| compound | symmetry | case | theory | calculated band gap [eV] | observed |
|---|---|---|---|---|---|
| 14H-carborundum | - | -1.5% (10-10) biaxial strain | HSE06@PBE | 2.6 | unstrained SiC (phase not stated): band gap 3.26 eV |
| GeSi5N8 | Pm | -2.25% biaxial strain in the (100) plane | HSE06@PBE | 5.8 | - |
| MgSiSe3 | Cm | at 1.5 GPa | DFT (LDA) | 0.7 | - |
| yttrium monoaluminate | R-3c | shear strain of +3.38% between the [0001] and [1-100] directions | HSE06@PBE | 6.7 | - |